At the r2SCAN level, interstitial Fe in rhombohedral BaTiO3 (R3m) (remark: this charge state isn't settled) shows a distance between Fe and its nearest neighbor O in the -2 charge state of 1.83 Å.
At the DD-RSH-CAM level, an iron interstitial in trigonal LiNbO₃ (remark: this charge state isn't settled) shows a distance between Fe and its nearest neighbor O in the +6 charge state of 1.91 Å, a distance between Fe and its nearest neighbor O in the +5 charge state of 1.93 Å and a distance between Fe and its nearest neighbor O in the -2 charge state of 2.08 Å.
According to HSE06, iron at the aluminum position in rhombohedral LaAlO₃ (remark: this charge state isn't settled) has a distance between Fe and its nearest neighbor O in the +3 charge state of 1.83 Å, an off-center displacement of Fe (charge state +3) of 0.00 Å, a distance between Fe and its nearest neighbor O in the +2 charge state of 1.84 Å, an off-center displacement of Fe (charge state +2) of 0.00 Å, a distance between Fe and its nearest neighbor O in the +1 charge state of 1.84 Å and an off-center displacement of Fe (charge state +1) of 0.00 Å.
According to r2SCAN, interstitial Fe in ferroelectric LiTaO3 (R3c) has a distance between Fe and its nearest neighbor O in the +6 charge state of 1.85 Å, a distance between Fe and its nearest neighbor O in the 0 charge state of 2.11 Å and a distance between Fe and its nearest neighbor O in the -2 charge state of 1.85 Å.